DFT results

| Compound | Space group | Method | Volume [Å³/atom] |
|---|---|---|---|
| monoclinic K$_2$AuAgTe$_2$ | C2/m | PBEsol | 36.6 |